We ran TASK on a C vacancy near the interface of SiO2 on 4H-SiC(11-20) (0.8 Å into the 4H-SiC from interface 2, at a site bonded to 1 O + 3 Si) (remark: one site in one model; shallow levels aren't counted; the defect moves or rebonds away from this site; includes a wider rearrangement of the stack) and found that its stable charge state at the CBM of 4H-SiC is 0.00 e.